First-principles data

transition-state theory with Eckart tunneling on PW6B95-D3(BJ)//ωB97X-D3(BJ) gives the gas-phase ligand exchange Rh(acac)(cod) + AlH3 → RhH(cod) + AlH2(acac) (acac: acetylacetonate, cod: 1,5-cyclooctadiene) (remark: not checked against measurements; in ωB97M-V at 300 °C it's limited by collisions, so only an upper bound; a lower saddle may exist; overstated, as the saddle lies below the reactants; the pair may be trapped as a complex) a log10(k∞/cm³ molecule⁻¹ s⁻¹) at 100 °C of -9.4, a log10(k∞/cm³ molecule⁻¹ s⁻¹) at 200 °C of -9.3, a log10(k∞/cm³ molecule⁻¹ s⁻¹) at 300 °C of -9.3 and a log10(k∞/cm³ molecule⁻¹ s⁻¹) at 400 °C of -9.2.

HSE06-D3(BJ)//r²SCAN+rVV10 predicts that the reaction Zn* + CO(g) → Zn(CO)* at a top Zn atom (originally bonded to 4 F and 1 O) on F-terminated wurtzite ZnO(10-10) with 11.9 F/nm² (1.34 nm² supercell) (remark: not checked against measurements; the surface is metastable, as it has a lower form) has a ΔE_rxn for the ligand-uptake step of -0.25 eV.

r2SCAN gives Si-site Bi (Bi_Si) in β-Si3N4 (charge -1, atom: N with 2 Si at 1.70 Å and 1 Bi at 2.18 Å, 1.9 Å from the defect) a ground-state q_Bader(N) of -2.06 e and a shift in the QTAIM atomic charge of N from its value in the defect-free crystal of 0.25 e.

rev-vdW-DF2 predicts that cyclo[CH2CH2CH2CHCHCH] adsorbed on Ru(10-11) has a Bader charge on the adsorbate (net) of -0.27 e, a ΔWF on adsorption, 0.93 nm² per adsorbate of -1.30 eV and a highest harmonic wavenumber of the adsorbate of 2994 cm⁻¹.

optB88-vdW//rev-vdW-DF2 gives CH3C(CH)CH3 adsorbed on Mo/N-terminated β-Mo2N(001) (remark: the same calculation in rev-vdW-DF2 missed its lab check; some starts fell apart, so it may be short-lived) a ΔEf [CH4(g)/H2(g) reference] of 2.32 eV.

r2SCAN predicts that interstitial Ni in 4H-SiC in P63mc (in the lowest form on its migration path) (remark: not checked against measurements) has an isotropic elastic dipole in charge state 0 (positive for lattice expansion) of 12.2 eV.

HSE06 on r²SCAN geometries gives a Zn atom (neighbours O at 1.90, 1.92, 1.99 and 2.08 Å; nearest metal Ga at 2.72 Å; 4.28 Å from the defect) at an O vacancy (charge +1; the missing O was bonded to 2 Ga and 2 Zn; nearest metals Ga at 1.8 Å, Zn at 1.9 Å, Ga at 2.4 Å, Zn at 2.4 Å and Ga at 3.5 Å) in amorphous In-Ga-Zn oxide (In:Ga:Zn = 1:3:6) (remark: not checked against measurements; a learned potential made the glass; the isotropic part lacks core polarization; this form is never the stable one in HSE06) an isotropic ⁶⁷Zn hyperfine coupling constant of 6.3 MHz, a smallest-magnitude principal value of the ⁶⁷Zn hyperfine tensor of 5.8 MHz, a principal ⁶⁷Zn hyperfine coupling constant of intermediate magnitude of 6.0 MHz and a ⁶⁷Zn hyperfine principal value (largest in magnitude) of 7.3 MHz.

rev-vdW-DF2 gives an ordered monolayer of the alkyne C14H26 (R-C≡CH → RCC* + ½ H2, R = dodecyl) on pristine Mo(110) (coverage 4.77 molecules nm⁻², 1 per surface cell) (remark: this kind of calculation missed its lab check) a monolayer thickness (top atom of the uncoated surface to top atom of the molecules, excluding H) of 14.7 Å.

HSE06 on r²SCAN geometries gives an O atom (bonded to 2 In and 1 Ga; 2.42 Å from the defect) at an O vacancy holding two H (charge +2; as one H on metal and a hydroxyl; the missing O was bonded to 1 In and 3 Zn; nearest metals Zn at 1.7 Å, Zn at 2.2 Å, Zn at 2.2 Å, In at 2.5 Å and Zn at 3.0 Å) in amorphous In-Ga-Zn oxide (In:Ga:Zn = 2:1:3) (remark: such values missed their lab check; a learned potential made the glass) a NQCC C_Q for ¹⁷O of 5.14 MHz.

r2SCAN predicts that an O atom (bonded to 1 In and 3 Zn; 2.66 Å from the defect) at an O vacancy holding one H (charge +1; as H on metal; the missing O was bonded to 1 In and 3 Zn; nearest metals Zn at 1.9 Å, Zn at 2.0 Å, In at 2.0 Å, Zn at 2.8 Å and Zn at 3.3 Å) in amorphous InGaZnO4 (remark: not checked against measurements; a learned potential made the glass; includes a lasting rearrangement of the glass; without the cell's charged background, about 0.2 eV higher per unit of positive charge; with the core hole its sign may differ) has an initial-state oxygen 1s core-electron binding energy minus its mean value in the film without defects of -0.07 eV and an O 1s BE shift (initial state only, same atom, defective minus pristine) of 0.17 eV.

RPBE on rescaled r²SCAN geometries gives F trapped at a vacancy in Cu in Fm-3m (F next to 12 Cu) (remark: not checked against measurements; it has a very soft mode at the vacancy, so its vibrations are rough) an Eb(F–vacancy) for interstitial F (positive = bound, incl. r²SCAN ZPE) of 1.92 eV.

ωB97X-D3(BJ) predicts that the reactant complex of the gas-phase oxidative addition CuCp + Si2H6 → Cu(SiH3)2Cp (in the singlet electronic state) has a distance between the two Si atoms of the breaking bond of 2.33 Å, a Si–Si Mayer bond order (breaking bond) of 0.91, a Cu-Si distance, shorter of the reaction's new bonds of 2.35 Å, a Mayer bond order (MBO) of the shorter Cu–Si bond made in the reaction of 0.55, a r(Cu–Si) for the longer of the bonds formed in the reaction of 3.18 Å and a Mayer bond order of the longer Cu-Si bond formed in the reaction of 0.06.

rev-vdW-DF2 predicts that free-standing 2H-WS2 monolayer with an adsorbed Y atom (remark: a further charge may be stable) has a q at EF = E_VBM + Eg/2 of 1 e.

LDA gives perovskite-phase CaHfO3 (biaxially strained (111) film, ε = -2%, space group P21/c) (remark: not checked against measurements) a strain energy referenced to the fully relaxed, stress-free cell of 37.1 meV per formula unit and a mean of the two in-plane principal stresses (tension taken as positive) of -5.1 GPa.

rev-vdW-DF2 gives Al(C2H5)(ad) + H(ad) → Al(ad) + C2H6(ad) on Al/Ni-terminated NiAl(110) a breaking Al-C bond distance at the TS of 2.21 Å, a carbon-hydrogen distance in the activated complex (bond being formed) of 1.48 Å, a transition-state imaginary-mode wavenumber with immobile slab atoms, sign dropped of 1253 cm⁻¹, a net Bader charge of the adsorbate at the transition state of 0.62 e and a ZPE difference between transition state and initial state of -0.03 eV.

r²SCAN-D4//ωB97X-D3(BJ) gives the gas-phase dissociative ionization e⁻ + SiHMe3 → SiHMe2⁺ + CH3 + 2 e⁻ (remark: not checked against measurements) a thermochemical threshold at 0 K of 10.40 eV.

PBEsol + Boltzmann transport with a constant mean free path predicts that Ba2Pd in Pnma (r2SCAN structure, axes b < a < c) (remark: the same calculation in r2SCAN missed its lab check; so anisotropic that a polycrystal's value can lie far from the mean) has an ordinary RH at 295 K (H ∥ a, low-field limit, negative if electron-like) of 7.72 ×10⁻¹⁰ m³/C, an ordinary RH at 295 K (H ∥ b, low-field limit, negative if electron-like) of 8.11 ×10⁻¹⁰ m³/C, a weak-field ordinary Hall constant at 295 K for a c-axis field (positive if hole-like) of 3.37 ×10⁻¹⁰ m³/C and a directional mean of the ordinary Hall coefficient for ωcτ ≪ 1 at 295 K (RH < 0 for electrons) of 6.40 ×10⁻¹⁰ m³/C.

r²SCAN+rVV10 predicts that polar o-HfO2 (011) (bulk Pmn2_1, free-standing slab, 3 cation layers) (bare slab, face polarity assigned from the unrelaxed cut, indices in the 3.4 × 5.1 × 3.8 Å basis) (remark: not checked against measurements) has an E_rel of the parent crystal (reference: bulk monoclinic P21/c) of 109.9 meV per cation.

r2SCAN predicts that Hf-site Co (Co_Hf) in ordered Hf0.5Zr0.5O2 in Pc (net spin moment: 5 μB for charge 0, 4 μB for charge -1) (remark: the same atoms are lower as another defect; the spin is unsure; such values missed their lab check) has an energy released on relaxing charge state 0 from the equilibrium geometry of charge state -1 to its own of 0.63 eV, a Huang–Rhys factor in charge state 0, starting from the geometry of charge state -1 of 13, an effective phonon energy ħΩ in charge state 0, along the 0/-1 configuration coordinate of 36 meV, an energy released on relaxing charge state -1 from the equilibrium geometry of charge state 0 to its own of 0.70 eV, a Huang–Rhys factor in charge state -1, starting from the geometry of charge state 0 of 14 and an effective phonon energy ħΩ in charge state -1, along the 0/-1 configuration coordinate of 38 meV.

r2SCAN gives a Ga atom (bonded to 4 O; 3.83 Å from the defect) at interstitial H (charge +1; as a hydroxyl; nearest metals Ga at 2.5 Å, Ga at 2.5 Å, Ga at 2.7 Å, Ga at 2.7 Å and Ga at 2.8 Å) in amorphous In-Ga-Zn oxide (In:Ga:Zn = 1:4:1) (remark: not checked against measurements; a learned potential made the glass; without the cell's charged background, about 0.2 eV higher per unit of positive charge; with the core hole its sign may differ) an initial-state gallium 1s core-electron binding energy minus its mean value in the film without defects of 0.16 eV and a Ga 1s BE shift (initial state only, same atom, defective minus pristine) of -0.02 eV.

HSE06 ΔSCF on r²SCAN+rVV10 geometries gives a Hf atom (in C6H17HfN2O; bonded to O and 2 N, and to 2 O of the surface) of the adsorbed product of the step O-Hf(NEtMe)3* + H2O → O-Hf(NEtMe)2(OH)* + HNEtMe (earlier: Hf(NEtMe)4 binds at O-H and loses NEtMe as HNEtMe) on α-cristobalite SiO2(101) with 4.9 single silanols per nm² (coverage 0.61 per nm²) (remark: its lab check passed, but had no case like this; its calibration, in a metal, may not carry over; the product may have lower forms; less sure for a transition metal in a compound) a Hf 4f7/2 binding energy (referenced to the vacuum level of the adsorbate-free surface, calibrated to one measured line) of 21.16 eV.

r²SCAN+rVV10 gives the reaction Al-O + H2O → Al-OH + H-O of one molecule with one Al-O bond in Al2O3 (amorphous) (single 1.72 Å bond picked for low TS energy, attacked Al 4-fold coordinated by O, leaving O 3-fold coordinated by Al with its other bonds at 127° and 148° to this one) (remark: barely checked against measurements; a learned potential made the glass; other bonds change too; probably about 0.2 eV too low, to judge by coupled cluster on molecules; the search is unsure in glasses with a metal; includes the molecule's move from another atom, where it may react more easily; the attacked bond doesn't fully break; a higher saddle may lie on the way) an E_act with respect to the molecule's most favorable state next to the bond of 0.49 eV.

r²SCAN molecular dynamics predicts that the recoil ejection of SiHF from the surface of slab of Si(100)-(2×1) with each dimer atom capped by one H and HF subsequently added at an areal density of 0.8 nm⁻² (recoil: 6.135 eV to whole SiHF, direction: outward normal, Si-Si bonds to surface: 2, depth of group's Si below highest atom: 1.34 Å, cell: 1.18 nm², temperature: 0 K, one trajectory) has a largest displacement of any substrate atom when the SiHF fragment breaks free of the surface of 0.55 Å.

r²SCAN-D4//PBE0-D3(BJ) gives the gas-phase reaction AlMe2(OEt) → AlMe2(OH) + C2H4 (remark: not checked against measurements) a single-step barrier height in enthalpy at 298 K of 251.4 kJ mol⁻¹.

PBE0-D3(BJ)//ωB97X-D3(BJ) gives the homogeneous gas reaction in which Ru(CO)4 oxidatively adds HI to afford RuHI(CO)4 (remark: the same calculation in ωB97M-V missed its lab check on transition metals' reaction enthalpies) an enthalpy change of the reaction at 298 K of -172.2 kJ mol⁻¹.

harmonic transition-state theory on r²SCAN+rVV10//rev-vdW-DF2 predicts that oxygen loss from adsorbed HCO (HCO* → CH* + O*) on the Ni/Si-terminated NiSi(010) slab with bulk axes b < a < c (remark: the same calculation in rev-vdW-DF2 missed its lab check on barriers) has a log10 of the rate constant of the forward reaction in s⁻¹ at 200 °C of 1.9, a log10 of the rate constant of the forward reaction in s⁻¹ at 300 °C of 3.9, a log10 of the rate constant of the forward reaction in s⁻¹ at 400 °C of 5.3 and a log10(k_rev/s⁻¹) at 300 °C, per site at unit coverages of -6.9.

r²SCAN with HSE06 band edges predicts that B-site C (C_B) in Al7BN8 in Cm (atomically ordered alloy, growth limit most favourable to defect formation, carbon and boron chemical potentials of 0 and -1.72 eV, respectively, measured from the elements) (remark: the host itself is unstable; the chemical potentials are unsure; not checked against measurements) has a ΔEf(q = +1) with the Fermi energy at the VBM of 0.23 eV, a ΔEf(q = 0) with the Fermi energy at the VBM of 3.33 eV, a ΔEf(q = -1) with the Fermi energy at the VBM of 7.34 eV and a defect formation energy E^f for a mid-gap Fermi level of 2.77 eV.

r²SCAN+rVV10 predicts that the reaction B-O + H2O → B-OH + H-O of one molecule with one B-O bond in BPSG (Si28B6P4O75 model, Si:B:P = 14:3:2) (transition state of attack on B bonded to 3 O at one representative 1.35 Å bond, leaving O bonded to 1 B and 1 Si, 142° bond angle at that O) (remark: the glass is a bond-switching model) has a magnitude of the imaginary frequency with all other glass atoms fixed of 1049 cm⁻¹, a distance of the departing oxygen atom from the attacked boron atom of 1.65 Å, a d(B–O) between the attacked atom and the O from the molecule of 1.51 Å, a d(O_molecule–H_transferred) of 1.25 Å and an interatomic distance between the departing O and the migrating H of 1.20 Å.

LDA gives wurtzite ZnO with Be on 25% of the cation sites ((0001) film at -3% biaxial strain, one quasi-random Zn36Be12O48 cell, single domain) (remark: not checked against measurements; functionals disagree widely) a piezoelectric coefficient e33 of 0.68 C/m2.

r²SCAN+rVV10 gives perovskite CaZrO3 (stress-free, space group Pnma, pseudocubic axes a ≤ b ≤ c) (remark: not checked against measurements) an average bond angle at the anions bridging octahedra of 144.9 deg and a maximum deviation of the cell angles from 90° of 2.0 deg.

LDA gives rs-MgO (16-f.u. supercell, 4 Mg replaced with Be) (one quasi-random supercell, film orientation: (001), biaxial strain: -2%, space group: P1, pseudocubic axes: a ≤ b) (remark: the same calculation in PBEsol on the r2SCAN+rVV10 structure missed its lab check) an electronic dielectric constant along a of 3.13, a relative permittivity at optical frequencies for E ∥ b of 3.14 and an optical-frequency dielectric constant for E ∥ c of 3.16.

r²SCAN-D4//ωB97X-D3(BJ) gives the gas-phase ion-pair formation e⁻ + SbH2(SMe) → SbH(SMe)⁺ + H⁻ + e⁻ (remark: not checked against measurements) a thermochemical threshold at 0 K of 9.33 eV.